Calculated properties

With r²SCAN, we obtain for Al1 Nb2 O8 Sc1 (space group C222, #21) a unit-cell parameter a of 5.469 Å, a b-axis lattice constant of 9.846 Å, a cell length c of 5.481 Å, a theoretical density of 4.340 g/cc, a mean NN distance of 1.947 Å and a smallest first-neighbour distance of scandium of 2.091 Å.
With GGA-PBEsol, we obtain for Co7 Ge6 Zr4 (space group Im-3m, #229) a unit-cell parameter a of 7.781 Å, a theoretical density of 8.554 g/cc, a mean NN distance of 2.489 Å, a smallest first-neighbour distance of cobalt of 2.403 Å and a maximum distance from Co to its first-shell neighbors of 2.479 Å.